{"compound": "La4ScTe5", "space_group": "R-3m, No. 166", "method": "r²SCAN+rVV10", "modulus of rigidity (G) [GPa]": 25, "Young's modulus E [GPa]": 67}
{"compound": "Tl3Sn2Bi4", "space_group": "Cccm, No. 66", "method": "r²SCAN+rVV10", "energy width of the hyperbolic regime [eV]": 0.00, "chroma": 3, "CIELAB lightness": 85.8, "redness (a*)": 3, "b* color value (+ yellow, − blue)": 0.0, "smallest principal plasma frequency ħω_p [eV]": 5.08}
{"compound": "Ga4SnSb2Te", "space_group": "I-4, No. 82", "system": "(100) slab", "method": "r2SCAN meta-GGA", "specific surface energy [J/m2]": 0.6}
{"compound": "ZrGe2O6", "space_group": "P-31m, No. 162", "method": "HSE06 hybrid DFT", "formation energy from the elements [eV per atom]": -2.3}
{"compound": "W4Ni2C", "space_group": "Fd-3m, No. 227", "method": "r²SCAN, from the Fermi surface", "mean plasma energy ħω_p [eV]": 3.58}
{"compound": "CuHg2AlS4", "space_group": "I-4, No. 82", "method": "HSE06 hybrid DFT", "net magnetic moment μ [Bohr magnetons per atom]": 0.0}
{"compound": "TmPd2Si", "space_group": "Pnma, No. 62", "method": "r2SCAN meta-GGA", "modulus of rigidity (G) [GPa]": 55, "Young's modulus E [GPa]": 147}
{"compound": "Sc3Zr2N4", "space_group": "C2/m, No. 12", "system": "(201) slab", "method": "r2SCAN meta-GGA", "vacuum work function [eV]": 3.1}
{"compound": "K2AsS3", "space_group": "P2_1/c, No. 14", "method": "r2SCAN meta-GGA", "calculated VBM–CBM gap [eV]": 2.3}
{"compound": "Zr4N3", "space_group": "R-3m, No. 166", "method": "r2SCAN meta-GGA", "net magnetic moment μ [Bohr magnetons per atom]": 0.0}
{"compound": "Ge5Te6", "space_group": "C2/c, No. 15", "method": "r2SCAN meta-GGA", "net magnetic moment μ [Bohr magnetons per atom]": 0.0}
{"compound": "olivine-type Mg2SnSe4", "method": "r2SCAN meta-GGA", "average volume per atom [Å^3/atom]": 25}
{"compound": "CdZn2O3", "space_group": "Cc, No. 9", "method": "r²SCAN+rVV10", "maximum directional lattice thermal conductivity at 300 K from the Boltzmann transport equation with r2SCAN [W/m-K]": 9.86}
{"compound": "LaInO", "space_group": "P4/nmm", "system": "temperature: 300", "method": "Boltzmann equation in r²SCAN", "average relative linewidth ⟨Γ/ω⟩ at 300 K from the r2SCAN phonon Boltzmann equation [%]": 6.60, "relative coherence contribution to the lattice thermal conductivity at 300 K (BTE, r2SCAN) [%]": 4.00}
{"compound": "AlSiO3", "space_group": "P-31m, No. 162", "system": "temperature: 300, grain: 20, mass of: Al, mass: 69.7", "method": "Boltzmann equation in r²SCAN, with Al's mass set to 69.7", "κl,avg (300 K, BTE, r2SCAN, mass of one element modified) [W/m-K]": 45.79, "largest eigenvalue of κ_lat (r2SCAN, phonon BTE, T = 300 K, one element's mass altered) [W/m-K]": 47.87, "lattice thermal conductivity along the least conductive direction at 300 K (BTE, r2SCAN, one element's atomic mass modified) [W/m-K]": 41.61, "κ_lat anisotropy ratio (max/min) at 300 K from the r2SCAN phonon BTE with mass substitution on a single element": 1.15, "orientationally averaged lattice thermal conductivity κl at 300 K with monoisotopic elements and mass substitution on one species (Peierls–Boltzmann equation, r2SCAN) [W/m-K]": 45.90, "average phonon linewidth-to-frequency ratio at 300 K from the r2SCAN Boltzmann transport equation with the mass of one element modified [%]": 0.80}
{"compound": "K2Sn2S5", "space_group": "C2/c", "method": "HSE06 hybrid DFT", "calculated VBM–CBM gap [eV]": 2.4, "lab value": "band gap 2.36 eV (monoclinic)"}
{"compound": "Ge2TeSe", "space_group": "R-3m", "method": "r²SCAN+rVV10", "average volume per atom [Å^3/atom]": 24}
{"compound": "Sc2InC", "space_group": "P6_3/mmc, No. 194", "method": "r2SCAN meta-GGA", "net magnetic moment μ [Bohr magnetons per atom]": 0.0}
{"compound": "Ti3Co4Zn", "space_group": "R-3m", "system": "(01-15) surface", "method": "r2SCAN meta-GGA", "vacuum work function [eV]": 3.8}
{"compound": "Ti4Ga5Al", "space_group": "P4/m", "method": "r2SCAN meta-GGA", "calculated density [g/cm3]": 6.10, "energy relative to the most stable decomposition products [meV atom⁻¹]": 7, "cohesive energy (E_coh) [eV per atom]": 4.14, "DOS at the Fermi level [per eV per atom]": 0.55}
{"compound": "Na2WO4", "space_group": "Fd-3m, No. 227", "method": "r²SCAN with the gap of HSE06, with independent particles", "532 nm k value of the film": 0.00, "optical constant n of the film at a wavelength of 532 nm": 1.83}
{"compound": "TaSbO4", "space_group": "Pnna, No. 52", "method": "HSE06+D3", "calculated VBM–CBM gap [eV]": 4.1, "lab value": "TaSbO4 (phase not stated): band gap 3.7 eV (powder)"}
{"compound": "Ag2CdGeS4", "space_group": "Pna2_1, No. 33", "system": "(100) slab", "method": "r2SCAN meta-GGA", "specific surface energy [J/m2]": 0.3}
{"compound": "Re2C", "space_group": "P6_3/mmc, No. 194", "method": "r2SCAN meta-GGA", "formation energy from the elements [eV per atom]": -0.1}